First-principles data

| Crystal | Functional | Remark | log10 of the forward rate constant in s⁻¹ at 200 °C | log10 of the forward rate constant in s⁻¹ at 300 °C | log10 of the forward rate constant in s⁻¹ at 400 °C | log10 of the reverse rate constant in s⁻¹ at 300 °C, per site at unit coverages |
|---|---|---|---|---|---|---|
| reaction cyclo[C(CHC)CCCHCH]* → cyclo[CCCCHCH]* + CHC* on Al-terminated RuAl(100) | harmonic transition-state theory on rev-vdW-DF2 | this method missed its lab check on barriers | -5.1 | -2.0 | 0.3 | 7.2 |